Calculated properties

Within HSE06 on r²SCAN+rVV10 geometries, layered hexagonal AlN alloyed with Mg and Ta (16.7% and 8.33% of the cation sublattice, respectively), flat layers imposed (epitaxially strained to the (0001) plane of the wurtzite phase at +2% biaxial strain, single Al36Mg8Ta4N48 SQS) (remark: not checked against measurements) is found to have a valence band offset (this phase's VBM minus the wurtzite film's, aligned on the anions) of 0.94 eV and a bottom of the conduction band relative to that in the wurtzite film after aligning at the anion sites of -0.81 eV.

An O atom (in C3NiO3; bonded to C; O-C 1.14 Å) of reacted Ni(CO)4 (split into C3NiO3 (on Al and Ni) and CO (on Ni)) on pristine NiAl(110) (surface coverage 1.08 nm⁻²) was studied in r²SCAN ΔSCF on r²SCAN+rVV10 geometries (remark: not checked against measurements; other products may be lower), where its initial-state contribution to the O 1s core-level shift relative to O bonded to C in gas-phase Ni(CO)4, with the work function of the adsorbate-free surface added equals 0.03 eV.

Within scalar-relativistic r²SCAN, an isolated system of one neutral nickel atom and one neutral krypton atom (lowest electronic state found, interaction energy divided by the bare nuclear Coulomb repulsion) (remark: not checked against measurements) is found to have a ratio of the interatomic potential to the unscreened nuclear Coulomb repulsion at 2 Å of 0.000144, a ratio of the interatomic potential to the unscreened nuclear Coulomb repulsion at 2.2 Å of 6.09e-05, a ratio of the interatomic potential to the unscreened nuclear Coulomb repulsion at 2.4 Å of 2.27e-05, a ratio of the interatomic potential to the unscreened nuclear Coulomb repulsion at 2.6 Å of 7.53e-06 and a ratio of the interatomic potential to the unscreened nuclear Coulomb repulsion at 2.8 Å of 1.06e-06.

aqueous acid attack by H3O⁺ on cluster-modeled SiO2 (SiF3-OSi(OH)2F) with hydrolytic Si-O bond rupture (1 M etchant, 3 more waters treated explicitly, associative channel) was studied in r²SCAN-D4/SMD//B3LYP-D4 (remark: this method missed its lab check; probably too high, as the hydronium must stay beside the bond), where its ΔG_RC relative to isolated reactants (T = 25 °C) equals 26.7 kJ/mol, its free energy of TS1 (Si–O formation with H transfer) relative to the isolated reactants at 25 °C equals 48.8 kJ/mol, its ΔG for forming the first intermediate, an adduct, from the separate reactants at 25 °C equals 36.6 kJ/mol, its G(TS2, 2 H transfers) − G(separated reactants) at 25 °C equals 47.0 kJ/mol, its relative Gibbs energy of the adduct INT2 (25 °C, separated reactants as zero) equals 47.2 kJ/mol and its G(INT3, adduct) − G(separated reactants) at 25 °C equals 59.7 kJ/mol.

Within rev-vdW-DF2, CNH(ads) on RuAl(100) with Al termination is found to have a net atoms-in-molecules (AIM) charge of the adsorbate of -2.42 e, a ΔΦ_ads at an area of 1.07 nm² per adsorbate of 0.14 eV and a maximum harmonic vibrational wavenumber of the adsorbate of 3306 1/cm.

wurtzite GaN with Mg on 25% of the cation sites and Ti on 25% of the cation sites (stress-free, one quasi-random Ga24Mg12Ti12N48 cell, lowest unconstrained path found for polarization reversal in 48 formula units) was studied in r²SCAN+rVV10 (remark: not checked against measurements), where its ΔE_sw (switching barrier) equals 84.4 meV per formula unit.

Within DD-PBE0 on HSE06 geometries, the vacancy-Ti pair (V_{O}–Ti_{Hf}) in m-HfO2 (charge 0, spin 1, on the O site with 3 Hf at a mean 2.08 Å, about C1 symmetry, nucleus: O with 4 Hf at 2.10 to 2.30 Å, 6.01 Å from the atom with the most spin) is found to have an isotropic hyperfine parameter a for ¹⁷O of -5.63 MHz, an axial component of the ¹⁷O hyperfine tensor, (A∥ − A_iso)/2 of -0.60 MHz, a ¹⁷O C_Q of -1.02 MHz and a spin-up minus spin-down electron count in the atom's Voronoi cell of 0.008 electrons.

Cd3In [Pm-3m] was studied in r2SCAN meta-GGA (remark: not checked against measurements; the lattice has imaginary phonons at 295 K in one or more functionals), where its total Fermi surface area, summed over both spins equals 35.6 Å⁻², its v_F (Fermi-surface average) equals 15.8 ×10⁵ m/s and its density of states at the Fermi level equals 0.325 states/(eV atom).

An isolated [001] wire in vacuum, 1.02 nm in diameter, of tetragonal MoSi2 [I4/mmm] (48-atom Mo16Si32 repeat unit) was studied in r2SCAN meta-GGA (remark: not checked against measurements), where its E − E_bulk per atom at 0 K equals 0.771 eV/atom and its excess energy normalized by the nominal surface area at 0 K equals 2.36 J/m².

Within HSE06 hybrid DFT, substitutional Cu on the Ti site in anatase (TiO2) (charge +2, spin 5/2, about Cs symmetry, nucleus: O with 1 Cu at 1.96 Å and 2 Ti at 2.10 to 2.32 Å, 1.96 Å from the atom with the most spin) (remark: a lower, rearranged state exists) is found to have a ¹⁷O principal hyperfine coupling constant (smallest in magnitude) of -2.85 MHz, an oxygen-17 hyperfine interaction tensor eigenvalue with the middle absolute value of 11.1 MHz, a ¹⁷O HFC principal value A_ii (greatest in magnitude) of -69.2 MHz and a core contribution to the ¹⁷O Fermi contact term of 26.8 MHz.

the gas-phase dissociation CH2Br → CHBr + H was studied in B2GP-PLYP-D3(BJ)//ωB97X-D3(BJ) (remark: not checked against measurements; a ground state's spin is unsure), where its bond dissociation energy (BDE) at 0 K equals 4.40 eV.

Within HSE06 hybrid DFT, a Mn interstitial in MgO (remark: a lower state may be missing; less sure for a partly filled d or f shell; the host's gap may be too narrow; this method missed its lab check) is found to have an ε(3+/2+) − E_v of 1.84 eV, an E_c − ε(3+/2+) of 4.70 eV, an ε(2+/1+) − E_v of 3.24 eV, an E_c − ε(2+/1+) of 3.30 eV, an ε(1+/0) − E_v of 5.67 eV and an E_c − ε(1+/0) of 0.86 eV.

gaseous TiMeCl2⁻ (triplet, anion of: dichloro(methyl)titanium) was studied in B2GP-PLYP-D3(BJ)//ωB97X-D3(BJ) (remark: the singlet is spin-contaminated, so the true gap is probably about twice this), where its ΔE_elec(singlet − triplet) equals 0.29 eV.

tetragonal (P42/nmc) Hf0.5Zr0.5O2 with Y on 9.38% of the cation sites and P on 9.38% of the cation sites (stress-free, one quasi-random Hf13Zr13Y3P3O64 cell) was studied in r²SCAN+rVV10 (remark: the tetragonal cell is distorted, and is tetragonal only on average), where its mean Born dynamical charge of Y equals 4.01 e, its mean Born dynamical charge of Hf equals 5.22 e, its mean Born dynamical charge of Zr equals 5.32 e, its mean Born dynamical charge of P equals 4.06 e and its mean Born dynamical charge of O equals -2.52 e.

A Hf atom (bonded to 8 O at 2.08 to 2.38 Å; 3.2 Å into the monoclinic HfO2(010) from the electrode's outer plane) in a stack of O-enriched TiN(001)/monoclinic HfO2(010)/TiN(001) heterostructure (O excess of 7.5 nm⁻²) was studied in r²SCAN ΔSCF (remark: atoms' shifts narrowly missed their lab check; one small model of the interface; the shift's zero is unsure by a few tenths of an eV; the frozen core made Hf's shifts 21% too large in test molecules), where its Hf 4f core-electron binding energy shift (ΔCEBE), zeroed at the mean 3 to 5.5 Å from the metal in the monoclinic HfO2(010) layer equals 0.26 eV.

Within r²SCAN+rVV10, one Ar atom in p-OSG (SiCOH) with 2 CH3 per 3 Si (cell composition Si27C18O45H54) (energetically preferred site in one glass model, centered 2.85 Å from the nearest atom of the unperturbed network, closest approach Ar–H at 2.89 Å, guest at rest) (remark: the glass is a bond-switching model) is found to have a largest harmonic wavenumber of the guest species with the host immobilized of 60 1/cm and a guest harm. vib. freq. (2nd highest, glass fixed) of 40 1/cm.

Within ωB97X-D3(BJ), gaseous RuCp(CO) (name: carbonyl(cyclopentadienyl)ruthenium) is found to have a ZPE correction of 2.522 eV.

Within ωB97M-V/SMD//B3LYP-D4 with 12 explicit outer waters and a learned potential's vibrations, the aqueous conversion of [Sc(NH2OH)(H2O)6]³⁺ (capped trigonal prismatic, singlet, ligand bound by 1 O on N, protonated at amine N) to [Sc(NH2OH)(H2O)7]³⁺ (dodecahedral, singlet, ligand bound by 1 O on N, protonated at amine N) (balanced by liquid water; ligand, in any protonation state: hydroxylamine) (remark: not checked against measurements; unsure by about 10 kJ/mol; a structure keeps a stray imaginary mode) is found to have a standard Gibbs energy change (ΔG°, 25 °C) of 11.0 kJ/mol.

orthorhombic YPd [Cmcm] (at the r2SCAN equilibrium geometry, lattice constants ordered a < c < b) was studied in r²SCAN + Boltzmann transport with a constant mean free path (remark: not checked against measurements), where its three-axis average of the transverse orbital MR at a field-mean free path product of 100 T nm equals 0.60 %, its three-axis average of the transverse orbital MR at a field-mean free path product of 1000 T nm equals 23 %, its orbital contribution to the longitudinal magnetoresistance at Bλ = 100 T nm, averaged over x, y and z equals 0.30 % and its orbital contribution to the longitudinal magnetoresistance at Bλ = 1000 T nm, averaged over x, y and z equals 12 %.

Within r²SCAN+rVV10, (cyclopentadienyl)tris(dimethylamido)hafnium adsorbed on a full inhibitor layer of pyrrole (bound by pyrrole → C4H4N* + ½ H2; 4.7 per nm²), less one molecule per cell, on clean tungsten (110) surface (1.48 nm² supercell) is found to have a d_min(N_molecule–H_inhibitor) of 2.28 Å, a Hf height of the precursor above the pristine layer's top heavy atom of 1.3 Å and a net Bader charge on the adsorbed molecule of 0.00 e.

Within B3LYP-D4/C-PCM, the aqueous cleavage of the Hf-O bond of Hf(OH)3-OSi(OH)3 (a cluster model of a silicate of Hf) by HF2⁻ (3 further explicit waters, etchant at 1 mol/L, a path on which the metal first binds the new group) (remark: this method missed its lab check; rough, as its top isn't a saddle; the metal has fewer neighbors than in many solids, so may react far more easily than its film; the metal may hold too few waters; ωB97M-V's barriers on metals are below measured ones; forms with a further bridge, which can be much lower, were left out) is found to have a ΔG at 25 °C from the lower to the upper of the two points defining the ωB97M-V barrier of 52.9 kJ/mol.

Within r²SCAN with HSE06 band edges, substitutional Gd on the Zr site in monoclinic HfZrO4 [P2_1] (chemically ordered alloy, growth conditions giving the lowest formation energy, Δμ(Gd) = -7.92 eV, Δμ(Zr) = -9.04 eV with respect to elemental Gd and Zr) (remark: the guest's 4f shell is frozen; not checked against measurements) is found to have a formation energy (charge +1, Fermi level at VBM) of 1.29 eV, a formation energy (charge -1, Fermi level at VBM) of 2.63 eV and a defect formation energy with E_F halfway between the VBM and CBM of -0.22 eV.

Within HSE06 hybrid DFT, a near-interface C dangling bond (three C–Si back bonds) in polar-face 4H-SiC/SiO2 after H addition (interface 2 (SiO2 on the carbon face, (000-1), of 4H-SiC), 0.9 Å into the 4H-SiC) (remark: one site in one model; a lower structure may be missing; this method missed its lab check) is found to have a binding energy of H relative to a free H atom (positive if bound), charge state 0 before and after binding of 4.46 eV, a hydrogen binding energy referenced to the isolated atom (ε_F = E_VBM of 4H-SiC, positive if favorable) of 4.46 eV, an energy released on binding a free H atom with the Fermi level in the middle of the 4H-SiC band gap of 4.46 eV and an energy released on binding a free H atom with the Fermi level at the bottom of the 4H-SiC conduction band of 3.16 eV.

Within scalar-relativistic PBE0, an isolated system of one neutral tin atom and one neutral lanthanum atom (head-on impact, CM-frame energies, lowest electronic state obtained) (remark: not checked against measurements) is found to have an internuclear separation at closest approach for E = 1000 eV of 0.739 Å and an internuclear separation at closest approach for E = 3000 eV of 0.533 Å.